Formula & Symmetry & Functional & Remark & ΔH_f [eV per atom] \\
\hline
Rb2Te & P4/nmm & PET-OMAD-S (machine-learned potential) & - & -0.94 \\
InGaB3P5 & Cm & r²SCAN & - & -0.20 \\
PtAu2Cu9 & P-3m1 & WC & - & -0.07 \\
Ca2La4Sn2PN & I4/mmm & MS0 & - & -0.95 \\
Rh2Co3Ni & C2/m & SevenNet-l3i5 (machine-learned potential) & - & 0.03 \\
Co3Al2Ge & Cmmm & HSE & - & -0.36 \\
ordered PdNi2Zn2.5Cd0.5 & I4/mmm & r2SCAN+rVV10 & - & -0.29 \\
WV2Si6 & C222 & GGA-PBEsol & - & -0.54 \\
ScGa2 & Cmcm & PET-OMAD-S (machine-learned potential) & - & -0.48 \\
Pb7Se2Te5 & C2/m & HSE & doubtful: it includes the strain energy of another functional's geometry & -0.49 \\
K2AcScSe4 & P2/m & r²SCAN & - & -1.94 \\
B2Al5As4Sb3 & R3m & N12 & - & 0.08 \\
Lu10PN & P2/m & AM05 & doubtful: it includes the strain energy of another functional's geometry & -0.49 \\
TaMo3 & Fm-3m & RPA@r2SCAN & - & -0.12 \\
CdZn3Se3Te & Cm & MS-B86bl & doubtful: it includes the strain energy of another functional's geometry & -0.52 \\
La3P2O & Immm & r²SCAN & - & -2.15 \\